We ran rev-vdW-DF2 on Pd in place of one Cu atom 2.1 Å below the Cu(111) surface and found that its height of Pd above the clean surface's top atoms is -2.04 Å, its displacement of Pd from the lattice site is 0.02 Å, its distance from Pd to the nearest Cu is 2.58 Å, its Bader charge of Pd is -0.36 e and its largest displacement of a host atom is 0.07 Å.

When the reaction Al(N(CH3)2)(dmap)* → Al(dmap)* + N(CH3)2* on Al/Cu-terminated η2-CuAl(001) (axes b < c < a) (dmap: 1-dimethylamino-2-propoxide) is calculated with r2SCAN+rVV10//rev-vdW-DF2 (remark: this method puts whole depositions too far uphill), the reaction energy (each species adsorbed separately) is 0.48 eV.

When vacancy-compensated Er-doped Hf0.5Zr0.5O2 in the antipolar Pbca structure, 6.25% Er on cation sites, 1.56% V_O on O sites (in-plane lattice fixed to the polar phase's (111) plane at +2% biaxial strain, most stable orientation of this phase, one Hf15Zr15Er2O63 special quasirandom structure) is calculated with r2SCAN+rVV10, the mean Bader charge of Er is 2.21 e, the mean Bader charge of Hf is 2.73 e, the mean Bader charge of Zr is 2.69 e and the mean Bader charge of O is -1.36 e.

When cubic Ru (Fm-3m, no. 225) ((110) equi-biaxial tensile straining with free Poisson relaxation perpendicular to the plane) is calculated with RPBE (remark: past the first instability in r2SCAN), the mean in-plane true stress (at 4% biaxial strain) is 20.7 GPa, the mean in-plane true stress (at 6% biaxial strain) is 27.9 GPa, the mean in-plane true stress (at 8% biaxial strain) is 33.2 GPa, the mean in-plane true stress (at 10% biaxial strain) is 36.8 GPa, the mean in-plane true stress (at 12% biaxial strain) is 39.0 GPa and the mean in-plane true stress (at 14% biaxial strain) is 40.0 GPa.